Calculated properties

## Li$_{2}$Pr$_{2}$Cu$_{15}$ [R$\bar{3}$m, rhombohedral], (01$\bar{1}$1) face
r2SCAN meta-GGA results
surface energy per unit area: 1.28 J m-2

## LaHfRh [I4/mmm], spin-orbit: if heavy
the Boltzmann equation for a metal (on r²SCAN's electron-phonon coupling, with PBEsol's spin-orbit correction) results
phonon-limited electrical resistivity at 300 K: 50.82 micro-ohm cm
phonon-limited resistivity at 300 K along the most conductive direction (r2SCAN, with any spin-orbit correction): 41.44 micro-ohm cm
ratio of worst-direction to best-direction resistivity in r2SCAN, after any SOC correction: 2.24
r2SCAN electron mean free path at 300 K, including any spin-orbit correction: 3.7 nm
electron Drude lifetime τ$_{D}$ at T = 300 K from r2SCAN, with spin–orbit correction if any: 8.0 fs
300 K resistivity of 8-nm-wide square nanowires from r2SCAN, corrected for spin-orbit interaction where applicable: 57.7 micro-ohm cm

## CaTa$_{2}$Al$_{4}$ [I4/mmm, tetragonal], (101) face
r2SCAN meta-GGA results
work function: 3.24 eV

## ottemannite Sn$_{2}$S$_{3}$, (001) face
r²SCAN+rVV10 results
surface energy per unit area: 0.22 J m-2

## BaGaGe [P6$_{3}$/mmc, hexagonal], (10$\bar{1}$4) face
r2SCAN meta-GGA results
surface energy per unit area: 0.52 J m-2

## In$_{3}$GaO$_{6}$ [R$\bar{3}$, rhombohedral]
r2SCAN meta-GGA results
remark: without LO-TO splitting
maximum zone-center phonon frequency (no LO-TO splitting): 671 cm^-1

## ZnCo3GdB [P6/mmm, No. 191]
r²SCAN+DMFT at 600 K with a fixed double counting results
remark: with mostly assumed scattering
κ$_{el}$ (DMFT, PM phase, T = 600 K): 31.8 W/(m·K)

## TaNi$_{4}$P$_{2}$ [P4$_{2}$/mnm, tetragonal]
r2SCAN meta-GGA results
net spin moment: 0.00 Bohr magnetons per atom

## ZrTi2Sb [Cmcm]
GGA-PBEsol results
incompressibility: 123 GPa

## Cd4BeTe5 [I-4]
r2SCAN meta-GGA results
mass density: 5.65 g/cm3
formation energy ΔE$_{cp}$ relative to the most competing phases: 14 meV/atom
cohesive energy (E$_{coh}$): 2.48 eV per atom

## In$_{4}$GeSe$_{4}$ [Pa$\bar{3}$, cubic]
r²SCAN+rVV10 results
lowest optical phonon frequency at Γ: 37 cm^-1
highest phonon frequency at Γ with the non-analytical term correction: 242 cm^-1
dielectric factor 1/ε∞ − 1/ε0 in the Fröhlich coupling: 0.0374

## PtGe$_{4}$ [Ccce, orthorhombic]
Eliashberg theory (on r²SCAN's linear response, with PBEsol's spin-orbit correction) results
r2SCAN electronic specific heat coefficient γ, including any spin-orbit correction: 2.40 mJ/(mol K²)
T$_{c}$ (anisotropic Eliashberg, r2SCAN, any SOC correction included): 0.0 K
electron-phonon coupling strength: 0.26
superconducting critical temperature T$_{c}$ (isotropic Migdal–Eliashberg, r2SCAN, with any spin–orbit coupling correction): 0.0 K
λ × mean-squared phonon energy from r2SCAN (SOC correction included, if any): 69 meV²
ω$_{log}$ (r2SCAN, with any SOC correction): 13.2 meV

## CaPbTi2O6 [Pmc21]
HSE06 hybrid DFT results
average volume per atom: 11.8 A^3/atom

## chalcopyrite LiGaTe$_{2}$ [I$\bar{4}$2d, tetragonal], temperature: 300, mass of: Li, mass: 107.9
Boltzmann equation in r²SCAN+rVV10, with Li's mass set to 107.9 results
share of κ$_{lat}$ due to interband phonon tunnelling at 300 K (r2SCAN, Boltzmann equation, mass substitution on one element): 2.87 %
4-phonon to total scattering rate ratio τ$_{4ph}$⁻¹/τ$_{tot}$⁻¹ for heat-carrying modes with one element's mass rescaled (phonon BTE, r2SCAN, 300 K): 14.2 %
mean free path above which phonons carry half of the heat at 300 K (Boltzmann transport equation, r²SCAN, altered mass for one element): 80.1 nm
κ$_{ph}$,a (300 K, r2SCAN BTE, modified mass for one atomic species): 2.51 W/(m·K)
phonon thermal conductivity along the b axis at T = 300 K from r²SCAN Boltzmann transport calculations with the mass of one atomic species modified: 2.51 W/(m·K)
lattice thermal conductivity along the c axis at 300 K (BTE, r2SCAN, one element's mass modified): 3.03 W/(m·K)

## SnV$_{3}$O$_{9}$ [Cc, monoclinic], temperature: 300
Boltzmann equation in the hybrid HSE06 results
average phonon broadening relative to mode frequency at 300 K from the BTE with the HSE06 hybrid functional: 2.12 %
HSE06 BTE fraction of phonon thermal conductivity arising from intermode tunneling at 300 K: 9.55 %

## CsBiMnCl$_{6}$ [P312, trigonal], (2$\bar{1}$$\bar{1}$4) face
r²SCAN+U+rVV10 results
remark: perhaps lowered by a distortion
surface energy per unit area: 0.25 J m-2